orthorhombic Ca2CoO3 (Immm, No. 71) was studied in PBEsol, where its N(E) within ~0.4 eV of EF equals 0.486 states/eV per atom and its maximum local spin moment equals 1.005 μ_B.